First-principles data

Task: estimate the LDA result for ordered Mg0.5Hg0.5Se (No. 15).
Answer: formation energy per atom -0.73 eV per atom

Q: What does optB86b-vdW give for W2SSe2Te (No. 156)?
A: The calculated band gap is 0.65 eV.